Computed values

- α-quartz SiO2 [P3_221], Ge-Cu pair (Ge_Si–Cu_i), q = +2, S = 1/2, approximately C1 symmetry: DD-PBE0 on HSE06 geometries sum of Cu atomic spin populations 0.85 electrons, sum of Ge atomic spin populations 0.00 electrons, sum of O atomic spin populations 0.15 electrons, sum of Si atomic spin populations 0.00 electrons